DFT results

Formula; Symmetry; Case; Method; Remark; Surface formation energy [J m-2]
Ga₃NP₂; I-4m2, No. 119; (100) surface plane, 5.5 Å slab; SCAN; doubtful: it includes the strain energy of another functional's geometry; 1.03
In₄GaPAs₄; Cm, No. 8; (010) surface plane, 8.4 Å slab; HISS; doubtful: it includes the strain energy of another functional's geometry; 0.64